DFT results

r2SCAN meta-GGA gives Sc3Co2 [R-3] a mass density of 4.71 g/cm³, a signed distance to the hull of all other phases (positive above) of 117 meV per atom, a cohesive energy of the solid of 4.43 eV atom⁻¹ and a density of states at the Fermi level of 0.58 per eV per atom.

r2SCAN meta-GGA gives Th3AsN3 [R3m] a mass density of 9.85 g/cm³, a signed distance to the hull of all other phases (positive above) of -6 meV per atom and a cohesive energy of the solid of 6.83 eV atom⁻¹.

r2SCAN+rVV10 gives SnSbSe [No. 12] a mass density of 5.57 g/cm³, a signed distance to the hull of all other phases (positive above) of 139 meV per atom and a cohesive energy of the solid of 3.17 eV atom⁻¹.

r2SCAN meta-GGA predicts that TiFe14Ga [No. 65] has a mass density of 7.76 g/cm³, a signed distance to the hull of all other phases (positive above) of 11 meV per atom, a cohesive energy of the solid of 4.62 eV atom⁻¹ and a density of states at the Fermi level of 0.55 per eV per atom.

r2SCAN+rVV10 predicts that Ba2GaSbS5 [No. 62] has a mass density of 4.31 g/cm³, a signed distance to the hull of all other phases (positive above) of -23 meV per atom and a cohesive energy of the solid of 4.38 eV atom⁻¹.

r2SCAN meta-GGA predicts that Sr3Sb2O6 [P-1] has a mass density of 5.07 g/cm³, a signed distance to the hull of all other phases (positive above) of 9 meV per atom and a cohesive energy of the solid of 4.92 eV atom⁻¹.

r2SCAN+rVV10 gives Bi2AsS [No. 166] a mass density of 8.45 g/cm³, a signed distance to the hull of all other phases (positive above) of 130 meV per atom, a cohesive energy of the solid of 2.89 eV atom⁻¹ and a density of states at the Fermi level of 0.46 per eV per atom.

r2SCAN+rVV10 predicts that Cd3Te2Se [No. 9] has a mass density of 5.74 g/cm³, a signed distance to the hull of all other phases (positive above) of 7 meV per atom and a cohesive energy of the solid of 2.53 eV atom⁻¹.

r2SCAN+U predicts that Cu3MgFe2O8 [No. 166] has a mass density of 5.29 g/cm³, a signed distance to the hull of all other phases (positive above) of 60 meV per atom and a density of states at the Fermi level of 0.24 per eV per atom.

r2SCAN+rVV10 predicts that Ba2NiZn [No. 160] has a mass density of 4.78 g/cm³, a signed distance to the hull of all other phases (positive above) of 43 meV per atom, a cohesive energy of the solid of 2.85 eV atom⁻¹ and a density of states at the Fermi level of 0.62 per eV per atom.

r2SCAN+rVV10 predicts that BSe2 (boron diselenide) [No. 14] has a mass density of 3.90 g/cm³, a signed distance to the hull of all other phases (positive above) of -11 meV per atom and a cohesive energy of the solid of 4.07 eV atom⁻¹.

r2SCAN meta-GGA gives Na2SiP2 [Ibam] a mass density of 2.08 g/cm³, a signed distance to the hull of all other phases (positive above) of -49 meV per atom and a cohesive energy of the solid of 3.24 eV atom⁻¹.

r2SCAN meta-GGA gives BaV2O6 (barium metavanadate) [No. 21] a mass density of 3.92 g/cm³, a signed distance to the hull of all other phases (positive above) of -14 meV per atom and a cohesive energy of the solid of 6.00 eV atom⁻¹.

r2SCAN meta-GGA gives BaAl2O(BO3)2 [No. 155] a mass density of 3.02 g/cm³, a signed distance to the hull of all other phases (positive above) of 18 meV per atom and a cohesive energy of the solid of 6.52 eV atom⁻¹.

r2SCAN meta-GGA predicts that La2CoSi [No. 160] has a mass density of 5.42 g/cm³, a signed distance to the hull of all other phases (positive above) of 56 meV per atom, a cohesive energy of the solid of 4.75 eV atom⁻¹ and a density of states at the Fermi level of 0.67 per eV per atom.

r2SCAN meta-GGA predicts that shirokshinite (KNaMg2Si4O10F2) has a mass density of 2.90 g/cm³, a signed distance to the hull of all other phases (positive above) of -30 meV per atom and a cohesive energy of the solid of 5.79 eV atom⁻¹.

r2SCAN meta-GGA predicts that MgCo2Si [P4/mmm] has a mass density of 6.01 g/cm³, a signed distance to the hull of all other phases (positive above) of 60 meV per atom, a cohesive energy of the solid of 4.17 eV atom⁻¹ and a density of states at the Fermi level of 0.23 per eV per atom.

r2SCAN meta-GGA predicts that BaIn6 [No. 125] has a mass density of 6.56 g/cm³, a signed distance to the hull of all other phases (positive above) of 36 meV per atom, a cohesive energy of the solid of 2.68 eV atom⁻¹ and a density of states at the Fermi level of 0.27 per eV per atom.

r2SCAN+rVV10 gives Fe(C4H8O2)Cl2·2H2O [P21/c] a mass density of 1.90 g/cm³, a signed distance to the hull of all other phases (positive above) of 125 meV per atom and a cohesive energy of the solid of 4.03 eV atom⁻¹.

r2SCAN+rVV10 gives SnTe (tin telluride) [No. 62] (ISPIN = 1) a mass density of 6.43 g/cm³ and a cohesive energy of the solid of 3.23 eV atom⁻¹. As measured, SnTe (Fm-3m) has a cohesive energy of 568 kJ/mol (heats of formation). As measured, SnTe (rock salt, Fm-3m) has a density of 6.44 g/cm³ (300 K).

OFR2 gives Mo2Fe3Si [No. 194] a mass density of 8.80 g/cm³ and a density of states at the Fermi level of 0.83 per eV per atom.

r2SCAN meta-GGA predicts that Sc6Co2Ge [No. 71] has a mass density of 4.42 g/cm³, a signed distance to the hull of all other phases (positive above) of 42 meV per atom, a cohesive energy of the solid of 4.53 eV atom⁻¹ and a density of states at the Fermi level of 0.47 per eV per atom.

r2SCAN meta-GGA predicts that MgO [Fm-3m] has a mass density of 3.60 g/cm³, a signed distance to the hull of all other phases (positive above) of -1570 meV per atom and a cohesive energy of the solid of 5.25 eV atom⁻¹. When MgO (Fm-3m) is measured, the density is 3.6 g/cm³ (periclase, specific gravity) and the cohesive energy is 1000 kJ/mol.

r2SCAN meta-GGA gives Cu3Au-type MnPd3 a mass density of 10.46 g/cm³, a signed distance to the hull of all other phases (positive above) of -1 meV per atom, a cohesive energy of the solid of 4.24 eV atom⁻¹ and a density of states at the Fermi level of 0.79 per eV per atom.